First-principles data

densified SiO₂ glass, one NH3 molecule by transition-state theory on r2SCAN+rVV10 (remark: not checked against measurements; the glass is a bond-switching model; may hold only below about 10^5 Pa; uncertain by an order of magnitude or more; a real film may be far more permeable; in some cells a lower path may be missing, or one of the path's saddles is unconfirmed, so the barrier may be too low) -> log10 P (P in mol m⁻¹ s⁻¹ Pa⁻¹, dilute gas, 25 °C, median of 5 cells) -34.4